Q: What does r2SCAN give for hexagonal La₂₃CoAl₇₂ (P6̄m2) (remark: the magnetic order is undecided)?
A: The largest atomic moment is 2.07 μB, the magnetisation is 0.02 T and the size of the spin polarisation at Fermi level is 10 %.

Task: estimate the r²SCAN+rVV10 result for orthorhombic Sr₄As₃ (Pbam).
Answer: density 4.50 g/cm³, energy above competing phases -7 meV/atom and cohesive energy 3.79 eV/atom

Task: estimate the r²SCAN+rVV10 result for neutral V_Cd in orthorhombic CsLuCdTe₃ (Cmcm).
Answer: change of the net moment by a vacancy 0.00 μB

Task: estimate the HSE06 result for orthorhombic RbGaO₂ (Pbca).
Answer: computed band gap 4.88 eV

Q: What does r2SCAN give for rhombohedral Ag₃ZnIn₃ (R3̄)?
A: The shear modulus is 26 GPa and the Young's modulus is 68 GPa.

Task: estimate the r2SCAN result for Zr3Co8In (P3m1).
Answer: volume 13.9 Å³ per atom

Q: What does r²SCAN+rVV10 give for rhombohedral Al₂SbP (R3m)?
A: The energy of formation is -0.39 eV per atom.

Task: estimate the r2SCAN result for tetragonal Ca₅Pd₂Bi (I4/mcm).
Answer: shear modulus 18 GPa and Young's modulus 46 GPa

Q: What does HSE06 give for tetragonal Sr₄BiAsO (I4mm)?
A: The computed band gap is 1.66 eV.

Task: estimate the HSEsol result for trigonal PbMg₁₇Zn₁₈Se₁₈S₁₈ (P3m1).
Answer: net moment 0.00 μB per atom

Q: What does r²SCAN+rVV10 give for the (112̄0) trigonal GaAlN₂ surface (P3m1)?
A: The surface energy is 2.43 J/m².

Task: estimate the r²SCANh result for Cu8Ga7MoO16 (P1).
Answer: density 5.96 g/cm³ and energy above competing phases 230 meV/atom